Relaxed structures from a DFT study of a free-standing (111) film of 6 cation layers cut from polar orthorhombic (Pca21) HfO2; polar axis c, 1×2 cell, with 2 × (OH⁻ added on the positive face and H⁺ added on the negative face), doped with 2 La for Hf and 1 O vacancy per 90 Å² cell

They can include metastable forms, forms that only their symmetry keeps from distorting, and reference structures, such as a clean host or a free molecule. Many lattices were held, and may come from another functional. Learned potentials proposed many of the starting structures, and made any amorphous part.

A film (4 H, 46 Hf, 2 La and 97 O atoms), relaxed in r2SCAN+rVV10:
149
Lattice="7.1084 0 0 7.0753 12.638 0 0 0 33" pbc="T T F"
H 8.542 3.787 7.031
H 9.15 11.484 7.006
O 8.005 3.323 7.681
O 9.075 10.931 7.789
O 4.631 6.339 8.164
O 12.167 11.938 8.226
O 0.515 0.431 8.315
O 8.779 5.798 8.264
O 7.134 8.805 8.394
O 3.696 2.675 8.451
Hf 7.046 11.201 8.924
Hf 3.509 4.885 9.003
O 10.46 8.804 8.964
Hf 1.728 1.826 9.08
Hf 5.38 7.942 9.129
Hf 5.201 1.281 9.206
Hf 8.722 7.665 9.172
Hf 10.656 10.923 9.236
Hf 7.273 4.567 9.343
O 6.737 2.591 9.588
O 3.294 0.33 9.709
O 6.939 6.586 9.823
O 12.568 9.995 9.924
O 9.07 3.76 10.066
O 5.146 4.596 10.127
O 8.539 10.915 10.225
O 9.964 6.382 10.385
O 13.287 12.579 10.456
O 1.558 1.402 11.143
O 4.535 2.035 11.101
O 8.175 8.36 11.086
O 5.144 7.717 11.155
O 10.732 10.921 11.404
O 7.261 4.639 11.508
Hf 3.43 0.446 11.878
Hf 7.013 6.77 11.944
Hf 5.372 3.673 11.979
Hf 8.8 3.317 12.145
Hf 12.318 9.665 12.071
Hf 8.865 10.018 12.051
Hf 7.114 0.231 12.224
Hf 10.701 6.55 12.245
O 3.374 4.454 12.307
O 6.873 10.77 12.361
O 6.917 2.283 12.726
O 10.47 8.611 12.708
O 5.457 5.72 12.895
O 8.981 12.045 12.905
O 5.1 0.185 13.029
O 8.697 6.508 13.029
O 2.816 1.963 13.282
O 6.369 8.314 13.267
O 11.664 10.36 14.025
O 5.14 3.393 14.1
O 8.147 4.032 14.061
O 8.675 9.715 14.131
O 7.202 0.291 14.438
O 10.767 6.617 14.45
Hf 10.532 8.78 14.847
Hf 6.982 2.449 14.856
Hf 5.215 5.312 15.045
Hf 8.896 5.685 14.963
Hf 12.413 11.998 14.952
Hf 3.569 2.232 15.143
Hf 7.1 8.559 15.146
Hf 8.742 11.649 15.059
O 3.351 0.132 15.221
O 6.894 6.451 15.186
O 3.351 4.278 15.65
O 6.881 10.6 15.66
O 5.423 1.406 15.826
O 8.963 7.725 15.821
O 1.575 2.164 15.947
O 5.111 8.497 15.945
O 6.354 3.985 16.238
O 9.919 10.316 16.23
O 8.654 5.379 17.034
O 4.582 6.021 16.988
O 8.12 12.344 16.993
O 12.214 11.714 17.054
O 3.644 2.294 17.377
O 7.177 8.613 17.374
Hf 3.418 4.44 17.775
Hf 6.956 10.763 17.791
Hf 1.778 1.372 17.886
Hf 5.306 7.696 17.884
Hf 5.212 1.007 17.974
Hf 8.733 7.32 17.958
O 6.902 2.123 18.106
Hf 7.093 4.229 18.115
O 10.424 8.447 18.11
Hf 10.653 10.552 18.11
O 6.871 6.288 18.586
O 10.426 12.608 18.598
O 8.962 3.408 18.783
O 12.51 9.728 18.785
O 5.095 4.168 18.924
O 8.655 10.49 18.904
O 9.872 5.967 19.102
O 13.451 12.309 19.152
O 4.644 1.703 19.92
O 8.179 7.999 19.928
O 1.563 1.091 19.995
O 5.059 7.431 19.967
O 7.147 4.26 20.353
O 10.747 10.612 20.36
Hf 3.461 0.157 20.714
Hf 6.927 6.473 20.71
Hf 8.873 9.688 20.837
Hf 5.286 3.402 20.881
Hf 10.596 6.286 20.938
Hf 8.765 2.992 20.958
Hf 12.305 9.305 21.018
Hf 7.1 12.565 20.995
O 3.326 4.144 21.07
O 6.878 10.463 21.094
O 6.825 1.992 21.52
O 10.409 8.334 21.548
O 5.337 5.486 21.687
O 8.953 11.752 21.684
O 8.543 5.99 21.793
O 12.225 12.412 21.864
O 2.935 1.659 22.024
O 6.367 7.937 22.079
O 8.691 9.51 22.937
O 10.542 6.371 22.997
O 8.394 3.449 23.056
O 11.837 9.89 23.142
O 0.195 0.132 23.193
O 5.294 3.368 23.152
Hf 6.853 2.111 23.614
Hf 10.399 8.347 23.725
Hf 4.986 5.401 23.829
Hf 8.804 5.423 23.756
Hf 8.682 11.32 23.781
Hf 12.405 11.838 23.793
La 3.323 2.164 24.217
O 10.393 12.26 24.238
La 6.846 8.423 24.326
O 6.888 5.531 24.38
O 8.863 7.301 24.594
O 5.426 1.113 24.671
O 3.348 4.529 24.722
O 4.817 7.402 24.727
O 6.865 10.829 24.722
O 9.642 9.851 25.155
O 8.153 1.98 25.266
H 10.123 10.166 25.923
H 7.78 1.475 25.994

A film (4 H, 46 Hf, 2 La and 97 O atoms), relaxed in r2SCAN+rVV10:
149
Lattice="7.1084 0 0 7.0753 12.638 0 0 0 33.1" pbc="T T F"
H 8.526 3.805 7.009
H 9.132 11.502 6.982
O 7.988 3.342 7.659
O 9.057 10.948 7.765
O 4.613 6.357 8.144
O 8.762 5.817 8.243
O 12.149 11.956 8.203
O 0.499 0.448 8.292
O 3.679 2.693 8.429
O 7.116 8.822 8.373
O 10.442 8.823 8.943
Hf 7.028 11.219 8.9
Hf 3.491 4.903 8.983
Hf 1.71 1.844 9.058
Hf 5.362 7.96 9.109
Hf 5.183 1.3 9.183
Hf 8.704 7.683 9.151
Hf 10.638 10.941 9.212
Hf 7.256 4.585 9.321
O 6.72 2.608 9.565
O 3.276 0.349 9.686
O 6.921 6.604 9.801
O 12.55 10.013 9.903
O 9.052 3.778 10.045
O 5.129 4.613 10.106
O 8.522 10.932 10.199
O 9.946 6.4 10.365
O 13.269 12.598 10.432
O 1.541 1.421 11.121
O 4.519 2.052 11.078
O 5.126 7.734 11.135
O 8.157 8.377 11.065
O 10.713 10.939 11.381
O 7.243 4.657 11.487
Hf 3.412 0.465 11.856
Hf 6.996 6.787 11.924
Hf 5.356 3.691 11.957
Hf 12.3 9.683 12.05
Hf 8.846 10.036 12.025
Hf 8.784 3.335 12.125
Hf 7.094 0.25 12.201
Hf 10.681 6.566 12.227
O 3.358 4.471 12.285
O 6.854 10.788 12.336
O 6.9 2.302 12.704
O 10.452 8.628 12.685
O 5.44 5.737 12.876
O 8.96 12.064 12.88
O 5.082 0.202 13.006
O 8.679 6.526 13.013
O 6.35 8.332 13.246
O 2.803 1.982 13.261
O 8.135 4.05 14.04
O 11.64 10.38 14.004
O 5.123 3.412 14.08
O 8.655 9.732 14.104
O 7.182 0.311 14.416
O 10.748 6.632 14.433
Hf 6.965 2.467 14.835
Hf 10.511 8.795 14.821
Hf 12.39 12.019 14.933
Hf 5.198 5.328 15.023
Hf 8.879 5.7 14.953
Hf 8.721 11.669 15.027
Hf 3.552 2.252 15.126
Hf 7.084 8.575 15.123
O 3.329 0.15 15.197
O 6.878 6.468 15.169
O 3.34 4.294 15.642
O 6.858 10.62 15.631
O 5.403 1.426 15.806
O 8.945 7.746 15.8
O 1.56 2.186 15.925
O 5.093 8.51 15.917
O 6.349 4.009 16.214
O 9.887 10.329 16.203
O 8.656 5.408 17.028
O 4.57 6.036 16.97
O 12.187 11.736 17.036
O 8.11 12.358 16.963
O 7.153 8.629 17.35
O 3.63 2.314 17.369
Hf 3.413 4.459 17.778
Hf 5.29 7.703 17.846
Hf 6.938 10.79 17.758
Hf 1.759 1.392 17.863
Hf 8.723 7.347 17.948
Hf 5.194 1.022 17.968
O 6.884 2.142 18.071
Hf 7.076 4.237 18.094
O 10.42 8.459 18.081
Hf 10.591 10.574 18.081
O 6.865 6.294 18.556
O 10.399 12.631 18.577
O 12.472 9.755 18.747
O 8.951 3.437 18.767
O 5.092 4.193 18.92
O 8.608 10.492 18.884
O 9.864 6.001 19.121
O 13.462 12.324 19.126
O 1.521 1.14 19.949
O 4.673 1.705 19.929
O 8.135 8.033 19.894
O 5.069 7.416 19.951
O 10.653 10.597 20.319
O 7.147 4.272 20.35
Hf 3.369 0.165 20.692
Hf 6.951 6.464 20.655
Hf 1.675 2.992 20.944
Hf 5.307 3.386 20.907
Hf 12.23 9.315 20.852
Hf 8.783 9.735 20.877
Hf 10.585 6.269 20.97
Hf 14.119 12.61 21.004
O 3.354 4.157 21.068
O 6.798 10.477 21.103
O 10.338 8.311 21.465
O 6.9 2.009 21.586
O 5.367 5.561 21.735
O 8.843 11.837 21.659
O 12.114 12.32 21.741
O 8.546 5.997 21.805
O 2.918 1.655 22.02
O 6.488 8.025 21.994
O 11.762 9.78 22.892
O 8.491 3.504 23.034
O 8.702 9.539 23
O 5.298 3.365 23.063
O 10.543 6.428 23.094
O 6.894 0.153 23.313
Hf 10.344 8.386 23.629
Hf 12.389 11.541 23.613
Hf 7.04 2.201 23.723
Hf 5.076 5.378 23.84
Hf 8.785 5.423 23.783
Hf 6.889 8.51 23.875
La 8.752 11.656 24.24
La 3.42 2.265 24.258
O 8.519 7.42 24.419
O 6.933 5.143 24.503
O 5.23 7.489 24.45
O 10.952 12.477 24.49
O 6.655 10.372 24.656
O 3.37 4.626 24.758
O 1.371 1.423 24.89
O 10.187 9.712 25.235
O 5.716 2.155 25.322
H 10.762 9.663 26.002
H 6.065 1.747 26.118

A film (4 H, 46 Hf, 2 La and 97 O atoms), relaxed in r2SCAN+rVV10:
149
Lattice="7.1084 0 0 7.0753 12.638 0 0 0 33" pbc="T T F"
H 8.525 3.76 7.036
H 9.129 11.463 7.022
O 7.985 3.297 7.684
O 9.057 10.891 7.792
O 4.61 6.307 8.176
O 12.144 11.906 8.231
O 0.507 0.392 8.309
O 8.757 5.77 8.271
O 7.112 8.772 8.404
O 3.67 2.642 8.454
Hf 7.027 11.168 8.926
Hf 3.485 4.855 9.012
O 10.438 8.771 8.976
Hf 1.702 1.795 9.079
Hf 5.359 7.91 9.14
Hf 5.173 1.25 9.208
Hf 8.699 7.634 9.183
Hf 10.635 10.889 9.242
Hf 7.25 4.536 9.347
O 6.714 2.556 9.581
O 3.27 0.297 9.714
O 6.917 6.554 9.834
O 12.546 9.962 9.933
O 9.045 3.731 10.071
O 5.124 4.56 10.134
O 8.516 10.88 10.23
O 9.942 6.35 10.396
O 13.27 12.549 10.452
O 1.533 1.374 11.145
O 4.514 2.003 11.103
O 8.151 8.325 11.099
O 5.123 7.683 11.167
O 10.709 10.887 11.412
O 7.235 4.607 11.515
Hf 3.403 0.415 11.878
Hf 5.346 3.644 11.987
Hf 6.992 6.736 11.959
Hf 8.777 3.288 12.15
Hf 12.295 9.63 12.081
Hf 8.842 9.984 12.058
Hf 7.09 0.201 12.222
O 3.353 4.421 12.312
Hf 10.677 6.517 12.259
O 6.847 10.739 12.367
O 6.891 2.255 12.731
O 10.449 8.574 12.718
O 5.434 5.688 12.91
O 8.954 12.014 12.905
O 5.075 0.152 13.021
O 8.675 6.473 13.05
O 2.797 1.934 13.283
O 6.342 8.279 13.283
O 11.633 10.324 14.033
O 5.114 3.369 14.114
O 8.136 4.001 14.068
O 8.651 9.675 14.132
O 7.175 0.261 14.437
O 10.744 6.58 14.469
Hf 6.959 2.423 14.857
Hf 10.51 8.739 14.86
Hf 12.384 11.967 14.941
Hf 8.876 5.652 14.99
Hf 3.538 2.209 15.148
Hf 5.193 5.28 15.066
Hf 8.713 11.618 15.052
O 3.32 0.103 15.217
O 6.878 6.412 15.202
Hf 7.077 8.515 15.162
O 3.331 4.251 15.683
O 6.855 10.561 15.65
O 5.392 1.38 15.82
O 8.943 7.693 15.841
O 1.549 2.135 15.944
O 5.087 8.455 15.97
O 6.362 3.963 16.245
O 9.87 10.273 16.229
O 4.578 5.985 17.015
O 12.167 11.671 17.023
O 8.084 12.316 16.984
O 8.66 5.371 17.084
O 3.614 2.273 17.385
O 7.153 8.562 17.392
Hf 3.405 4.413 17.822
Hf 6.924 10.727 17.765
Hf 5.173 0.973 17.949
Hf 1.744 1.351 17.882
Hf 5.289 7.647 17.926
Hf 8.725 7.291 18.001
O 6.867 2.092 18.105
Hf 7.079 4.196 18.136
O 10.414 8.407 18.129
Hf 10.606 10.519 18.089
O 6.869 6.242 18.642
O 10.386 12.576 18.566
O 8.94 3.387 18.799
O 12.469 9.702 18.762
O 5.095 4.127 18.934
O 8.61 10.459 18.896
O 13.379 12.253 19.094
O 9.92 5.969 19.195
O 4.638 1.646 19.92
O 8.142 7.981 19.937
O 1.501 1.067 19.966
O 5.099 7.406 20.051
O 10.661 10.538 20.329
O 7.157 4.246 20.408
Hf 3.383 0.114 20.68
Hf 6.974 6.417 20.764
Hf 8.793 9.677 20.849
Hf 5.291 3.329 20.886
Hf 12.262 9.301 20.922
Hf 14.111 12.558 20.925
Hf 8.749 2.934 21.037
O 6.839 10.429 21.018
O 3.322 4.1 21.123
Hf 10.553 6.203 21.084
O 6.832 1.936 21.546
O 10.338 8.277 21.559
O 8.866 11.782 21.683
O 5.351 5.459 21.761
O 12.057 12.269 21.797
O 8.623 6.056 21.891
O 2.896 1.576 22.029
O 6.522 8.011 22.113
O 5.222 3.198 23.003
O 8.709 9.625 23.02
O 11.883 9.776 22.952
O 14.053 12.6 23.008
O 8.366 3.355 23.086
O 3.664 6.49 23.396
Hf 10.37 8.464 23.629
Hf 6.884 1.962 23.699
Hf 12.323 11.663 23.739
Hf 8.505 11.615 23.79
Hf 5.11 5.06 23.865
Hf 6.894 8.498 23.994
La 8.679 5.41 24.238
La 3.316 2.021 24.267
O 6.472 6.449 24.403
O 10.408 11.695 24.363
O 5.342 0.937 24.639
O 6.856 10.569 24.585
O 1.299 0.953 24.7
O 8.717 7.835 24.72
O 3.609 4.327 24.964
O 6.653 3.744 25.077
O 4.887 8.502 25.063
H 4.867 7.82 25.743
H 6.351 3.593 25.978

A film (4 H, 46 Hf, 2 La and 97 O atoms), relaxed in r2SCAN+rVV10:
149
Lattice="7.1084 0 0 7.0753 12.638 0 0 0 33.2" pbc="T T F"
H 9.153 11.455 7.023
H 8.546 3.758 7.053
O 8.009 3.293 7.702
O 9.078 10.905 7.808
O 4.638 6.308 8.183
O 12.173 11.907 8.244
O 0.515 0.405 8.335
O 8.786 5.767 8.283
O 7.141 8.774 8.413
O 3.704 2.646 8.469
Hf 7.051 11.172 8.942
Hf 3.517 4.854 9.023
O 10.466 8.775 8.98
Hf 1.734 1.796 9.099
Hf 5.386 7.911 9.146
Hf 5.209 1.251 9.224
Hf 8.728 7.634 9.19
Hf 10.662 10.894 9.253
Hf 7.281 4.536 9.364
O 6.744 2.561 9.613
O 3.301 0.301 9.725
O 6.945 6.556 9.841
O 12.573 9.965 9.942
O 9.078 3.729 10.086
O 5.152 4.567 10.149
O 8.545 10.888 10.243
O 9.969 6.351 10.404
O 13.291 12.548 10.475
O 4.54 2.004 11.12
O 8.18 8.33 11.104
O 1.566 1.37 11.163
O 5.15 7.686 11.173
O 10.738 10.891 11.421
O 7.269 4.608 11.529
Hf 3.436 0.416 11.896
Hf 5.381 3.64 12
Hf 7.021 6.739 11.963
Hf 12.325 9.634 12.088
Hf 8.87 9.988 12.067
Hf 7.12 0.201 12.242
Hf 8.808 3.284 12.166
O 3.381 4.423 12.329
Hf 10.708 6.517 12.265
O 6.879 10.739 12.378
O 6.925 2.25 12.746
O 10.476 8.58 12.723
O 5.465 5.688 12.915
O 8.986 12.015 12.924
O 5.107 0.154 13.048
O 8.703 6.477 13.049
O 2.823 1.931 13.305
O 6.373 8.282 13.285
O 11.669 10.329 14.041
O 5.147 3.359 14.119
O 8.156 3.997 14.082
O 8.68 9.684 14.148
O 7.207 0.259 14.459
O 10.775 6.582 14.469
Hf 6.991 2.413 14.88
Hf 10.54 8.747 14.858
Hf 8.905 5.647 14.983
Hf 12.416 11.97 14.97
Hf 5.221 5.276 15.062
Hf 8.747 11.62 15.075
O 3.356 0.096 15.239
Hf 3.57 2.197 15.171
O 6.903 6.417 15.209
Hf 7.107 8.525 15.163
O 3.363 4.24 15.674
O 6.884 10.57 15.678
O 5.426 1.375 15.848
O 8.972 7.694 15.833
O 1.579 2.131 15.98
O 5.118 8.461 15.958
O 9.927 10.282 16.241
O 6.362 3.952 16.255
O 4.584 5.986 17.006
O 8.129 12.312 17.014
O 8.674 5.342 17.054
O 12.218 11.69 17.077
O 3.649 2.255 17.41
O 7.184 8.577 17.389
Hf 3.427 4.399 17.805
Hf 6.961 10.74 17.803
Hf 1.783 1.333 17.939
Hf 5.313 7.654 17.89
Hf 5.214 0.97 18.008
Hf 8.752 7.284 17.962
O 6.902 2.084 18.125
Hf 7.097 4.176 18.13
O 10.441 8.413 18.126
Hf 10.649 10.532 18.115
O 6.886 6.236 18.577
O 10.429 12.575 18.64
O 8.966 3.377 18.81
O 12.507 9.702 18.783
O 8.66 10.444 18.895
O 5.103 4.139 18.952
O 9.894 5.943 19.135
O 13.462 12.272 19.194
O 8.185 7.948 19.909
O 1.529 1.062 20.031
O 4.667 1.666 19.953
O 5.107 7.381 19.991
O 7.142 4.216 20.38
O 10.725 10.561 20.374
Hf 6.961 6.393 20.677
Hf 3.461 0.127 20.779
Hf 8.849 9.648 20.813
Hf 5.287 3.347 20.926
Hf 12.3 9.278 20.943
Hf 1.656 2.931 21.009
Hf 3.484 6.215 20.985
O 3.34 4.11 21.092
O 6.881 10.415 21.09
Hf 14.105 12.539 21.085
O 10.402 8.267 21.493
O 6.83 1.958 21.624
O 8.908 11.738 21.737
O 5.363 5.51 21.752
O 8.561 5.937 21.823
O 12.179 12.362 21.901
O 6.553 7.941 22.024
O 2.943 1.638 22.051
O 8.75 9.463 22.917
O 11.94 9.657 23.008
O 5.233 3.359 23.12
O 8.424 3.443 23.058
O 10.536 6.381 23.108
O 0.158 0.117 23.418
Hf 10.451 8.344 23.619
Hf 6.797 2.143 23.749
Hf 8.76 5.371 23.806
Hf 8.613 11.322 23.792
Hf 5.041 5.345 23.868
Hf 6.892 8.446 23.911
La 3.249 2.211 24.285
La 12.22 11.686 24.255
O 8.55 7.405 24.44
O 6.898 5.164 24.523
O 5.215 7.451 24.51
O 10.007 12.472 24.502
O 3.341 4.593 24.789
O 7.079 10.297 24.761
O 5.369 1.342 24.885
O 10.199 9.86 25.084
O 8.095 2.239 25.375
H 9.83 9.65 25.947
H 7.75 1.841 26.177

A film (4 H, 46 Hf, 2 La and 97 O atoms), relaxed in r2SCAN+rVV10:
149
Lattice="7.1084 0 0 7.0753 12.638 0 0 0 33.3" pbc="T T F"
H 9.225 10.538 7.009
H 8.579 3.541 7.341
O 9.058 10.833 7.907
O 8.041 3.063 7.979
O 4.623 6.119 8.439
O 7.156 8.591 8.538
O 12.219 11.717 8.498
O 8.783 5.562 8.564
O 3.774 2.495 8.821
O 0.269 0.174 9.029
Hf 7.116 10.741 9.03
O 10.474 8.622 9.121
Hf 3.513 4.671 9.316
Hf 5.274 0.982 9.404
Hf 1.736 1.648 9.396
Hf 8.765 7.435 9.442
Hf 5.382 7.73 9.374
Hf 10.64 10.721 9.482
Hf 7.263 4.38 9.702
O 3.254 0.192 9.884
O 6.647 2.44 9.856
O 6.926 6.43 10.066
O 12.603 9.816 10.07
O 8.596 10.605 10.307
O 9.068 3.561 10.371
O 5.103 4.444 10.498
O 9.978 6.231 10.675
O 5.414 0.31 11.308
O 8.199 8.208 11.28
O 1.552 1.278 11.391
O 5.142 7.619 11.4
O 10.739 10.745 11.599
O 7.319 4.575 11.814
Hf 3.401 0.298 12.165
Hf 7.038 6.687 12.234
O 3.785 2.261 12.309
Hf 12.362 9.552 12.313
Hf 8.819 9.888 12.312
O 6.811 10.8 12.278
Hf 5.259 3.723 12.413
Hf 7.162 0.284 12.454
Hf 8.806 3.205 12.522
Hf 10.665 6.543 12.581
O 6.669 2.294 12.857
O 3.246 4.53 12.866
O 8.887 11.873 12.86
O 10.474 8.588 12.99
O 5.442 5.736 13.18
O 8.685 6.54 13.369
O 6.497 8.306 13.486
O 1.652 1.598 13.885
O 3.929 0.099 14.201
O 11.914 10.232 14.226
O 6.717 0.131 14.406
O 8.221 4.016 14.445
O 8.681 9.684 14.399
O 5.317 3.568 14.486
O 10.805 6.685 14.772
Hf 7.004 2.397 15.106
Hf 10.588 8.816 15.137
La 3.477 2.322 15.289
Hf 8.94 5.739 15.317
La 8.764 11.955 15.313
Hf 5.275 5.401 15.475
O 6.962 6.503 15.501
Hf 7.135 8.603 15.467
Hf 12.328 11.796 15.484
O 3.386 4.479 16.075
O 6.876 10.606 16.111
O 5.497 1.279 16.243
O 9.012 7.832 16.177
O 5.162 8.447 16.248
O 1.369 1.948 16.42
O 10.417 10.574 16.393
O 6.435 4.001 16.601
O 8.682 5.498 17.422
O 4.71 6.059 17.406
O 12.258 11.796 17.546
O 8.176 12.344 17.58
O 7.194 8.641 17.744
O 3.613 2.341 17.79
Hf 3.438 4.512 18.187
Hf 6.997 10.823 18.247
Hf 5.352 7.757 18.274
Hf 5.225 1.103 18.383
Hf 1.767 1.452 18.381
Hf 8.768 7.393 18.357
O 10.468 8.528 18.395
Hf 7.092 4.305 18.477
Hf 10.687 10.615 18.499
O 6.885 2.214 18.649
O 3.365 0.022 19.028
O 6.918 6.347 19.012
O 8.96 3.515 19.166
O 12.51 9.781 19.174
O 5.114 4.22 19.297
O 8.717 10.431 19.26
O 9.978 6.087 19.519
O 13.468 12.381 19.603
O 8.198 8.05 20.327
O 4.599 1.762 20.36
O 5.14 7.495 20.394
O 1.603 1.176 20.465
O 7.182 4.361 20.738
O 10.74 10.667 20.721
Hf 3.45 0.203 21.137
Hf 6.979 6.514 21.114
Hf 5.337 3.413 21.25
Hf 8.892 9.717 21.253
Hf 0.021 0.007 21.441
Hf 8.739 3.109 21.393
Hf 3.56 6.322 21.403
Hf 12.297 9.407 21.379
O 6.905 10.496 21.44
O 3.34 4.201 21.464
O 6.886 2.019 21.982
O 10.443 8.333 21.964
O 5.395 5.497 22.091
O 8.946 11.793 22.1
O 8.687 6.163 22.195
O 12.223 12.476 22.225
O 2.882 1.747 22.539
O 6.429 8.059 22.51
O 5.134 3.212 23.337
O 8.113 3.771 23.303
O 8.678 9.511 23.337
O 11.661 10.082 23.297
O 0.103 0.069 23.683
O 3.635 6.395 23.659
Hf 8.847 5.519 24.119
Hf 12.379 11.832 24.139
Hf 6.971 2.165 24.176
Hf 5.118 5.037 24.174
Hf 10.518 8.476 24.168
Hf 8.662 11.341 24.18
Hf 3.404 2.042 24.426
Hf 6.95 8.347 24.41
O 6.836 6.097 24.465
O 10.37 12.409 24.489
O 5.266 1.175 24.945
O 3.266 4.189 24.89
O 8.809 7.489 24.942
O 6.809 10.491 24.89
O 1.559 1.851 25.175
O 5.105 8.151 25.161
O 6.218 3.704 25.523
O 9.766 10.008 25.522
H 6.718 3.997 26.287
H 10.261 10.299 26.291

A film (4 H, 46 Hf, 2 La and 97 O atoms), relaxed in r2SCAN+rVV10:
149
Lattice="7.1084 0 0 7.0753 12.638 0 0 0 33.1" pbc="T T F"
H 9.179 11.357 7.003
H 8.56 3.776 7.096
O 8.029 3.318 7.755
O 9.08 10.976 7.879
O 4.67 6.342 8.231
O 8.83 5.789 8.321
O 12.207 11.888 8.284
O 0.425 0.476 8.426
O 3.762 2.694 8.506
O 7.175 8.803 8.461
Hf 3.565 4.861 9.048
O 10.503 8.802 9.009
Hf 7.061 11.19 9.012
Hf 1.768 1.814 9.141
Hf 8.769 7.662 9.226
Hf 5.422 7.941 9.201
Hf 5.3 1.256 9.257
Hf 10.689 10.915 9.305
Hf 7.336 4.577 9.416
O 3.345 0.335 9.736
O 6.776 2.624 9.699
O 6.989 6.594 9.886
O 12.61 9.986 10.005
O 9.131 3.739 10.127
O 5.204 4.622 10.181
O 8.579 10.909 10.292
O 9.984 6.366 10.45
O 13.284 12.559 10.563
O 1.551 1.358 11.149
O 4.613 2.015 11.144
O 5.182 7.726 11.229
O 8.244 8.358 11.15
O 10.771 10.906 11.47
O 7.331 4.657 11.595
Hf 3.487 0.427 11.917
Hf 5.443 3.658 11.985
Hf 7.091 6.801 12.006
Hf 8.895 10.037 12.133
Hf 8.855 3.287 12.195
Hf 12.359 9.662 12.166
Hf 7.153 0.245 12.327
Hf 10.722 6.548 12.298
O 3.453 4.434 12.376
O 6.905 10.776 12.433
O 7.002 2.316 12.834
O 10.491 8.614 12.781
O 5.512 5.763 12.907
O 9.01 12.027 12.976
O 5.14 0.207 13.145
O 2.823 1.882 13.173
O 8.728 6.471 13.161
O 6.448 8.314 13.35
O 5.313 3.53 14.13
O 11.704 10.365 14.114
O 8.684 9.708 14.229
O 8.48 3.928 14.301
O 3.715 6.611 14.481
O 7.256 0.328 14.552
Hf 10.557 8.807 14.906
Hf 6.966 2.463 15.016
Hf 5.343 5.373 14.959
Hf 8.996 5.734 15.146
Hf 12.413 12.031 15.087
La 3.447 2.402 15.246
Hf 8.752 11.629 15.178
O 3.356 0.043 15.318
O 6.986 6.447 15.324
Hf 7.137 8.583 15.271
O 6.851 10.601 15.777
O 5.132 8.352 15.899
O 9.053 7.698 15.985
O 5.527 1.382 16.067
O 3.711 4.826 16.197
O 6.316 4.084 16.348
O 9.937 10.27 16.343
O 1.319 2.295 16.387
O 8.135 12.299 17.133
O 8.632 5.323 17.234
O 12.168 11.693 17.209
O 7.214 8.648 17.476
O 3.541 2.254 17.697
Hf 6.889 10.732 17.95
Hf 1.66 1.298 18.147
La 5.102 7.481 18.058
Hf 5.139 0.967 18.153
Hf 7.049 4.161 18.233
Hf 3.265 4.311 18.16
Hf 8.623 7.32 18.165
Hf 10.556 10.567 18.269
O 10.172 8.562 18.407
O 6.776 2.118 18.455
O 10.375 12.584 18.821
O 6.968 6.17 18.879
O 8.841 3.379 19.05
O 5.079 4.283 19.005
O 12.421 9.736 18.951
O 8.544 10.554 19.131
O 10.113 6.093 19.212
O 13.428 12.306 19.323
O 4.555 1.681 20.145
O 8.076 7.98 20.132
O 1.53 1.087 20.244
O 5.114 7.403 20.364
O 10.655 10.603 20.532
O 7.089 4.246 20.56
Hf 3.373 0.118 20.928
Hf 5.277 3.324 21.048
Hf 6.923 6.423 20.967
Hf 8.803 9.658 21.027
O 3.281 4.127 21.142
Hf 8.656 3.005 21.212
Hf 3.528 6.257 21.234
Hf 12.219 9.346 21.177
Hf 14.13 12.547 21.2
O 6.811 10.436 21.28
O 6.826 1.922 21.787
O 10.347 8.262 21.762
O 5.328 5.389 21.923
O 8.868 11.738 21.903
O 8.652 6.053 21.987
O 12.153 12.404 22.004
O 2.822 1.681 22.329
O 6.404 7.999 22.357
O 5.061 3.125 23.119
O 8.053 3.687 23.117
O 8.622 9.459 23.132
O 11.59 10.008 23.098
O 3.582 6.317 23.458
O 7.101 12.628 23.47
Hf 8.788 5.441 23.931
Hf 12.316 11.753 23.923
Hf 6.903 2.07 23.973
Hf 5.061 4.948 23.988
Hf 10.448 8.412 23.964
Hf 8.592 11.276 23.975
Hf 3.337 1.948 24.224
Hf 6.886 8.291 24.238
O 6.78 6.001 24.284
O 10.307 12.34 24.273
O 5.199 1.094 24.746
O 3.202 4.108 24.69
O 8.748 7.412 24.738
O 6.74 10.422 24.696
O 1.492 1.753 24.971
O 5.031 8.078 24.969
O 6.141 3.604 25.326
O 9.697 9.94 25.322
H 6.652 3.902 26.081
H 10.188 10.22 26.097
